First-principles data

compound	space group	system	method	remark	result
Ge₂SnSiO₈	No. 44	-	DFT (r2SCAN)	-	volume 9.6 Å³ per atom
C5H12Cl2N2Pd	P212121	at 3 GPa	r2SCAN+rVV10	doubtful	hole mass (harmonic mean over directions) 4.570 m_e
Cr4AgZnSe8	F-43m	-	PBEsol+SOC	-	theoretical band gap 0.00 eV
Y₃Ni₂Zn₃	No. 189	-	PBEsol+DMFT	-	largest lasting moment of a d shell in the paramagnet 0.027 μB; largest instantaneous moment of a d shell 0.979 μB; mass enhancement of the quasiparticles 1.050
CoAg2Cu	P4/mmm	-	r2SCAN+SOC	-	theoretical band gap 0.00 eV
Y₃Co₂Zn	No. 123	-	DFT (r2SCAN)	-	density of states within about 0.2 eV of the Fermi level 0.632 states/eV per atom; spin polarisation near the Fermi level 12.19 %; shear modulus (Hill average) 39.12 GPa; Young's modulus (Hill average) 98.61 GPa; elastic constant C11 129.0 GPa; elastic constant C12 32.77 GPa
In₄PBi₂Sb	No. 82	-	PET-OMAD-S (machine-learned potential)	-	bulk modulus 41 GPa
CuNbO₃	No. 14	+2% (001) biaxial strain	MACE-MPA-0+D3(BJ) (machine-learned potential)	-	energy relative to the unstrained cell 5.724 meV/atom; mean in-plane stress, positive in tension 3.795 GPa